cubic magnesium hexafluorozirconate by GGA-PBEsol (remark: without LO-TO splitting) -> ω_max(Γ) 646 1/cm
hexagonal ZrOsSn (P-62m, #189) by BEEF-vdW -> formation enthalpy -0.21 eV/atom
SrCdH2O2F2 (Pm), on the lattice of CaCdH2O2F2 by r²SCAN (remark: without LO-TO splitting) -> ω_max(Γ) 3565 1/cm
rhombohedral ScGa2Al2N5 (R3m, #160), (0001) in-plane biaxial strain of +1% by GGA-PBEsol (remark: without LO-TO splitting) -> ω_max(Γ) 774 1/cm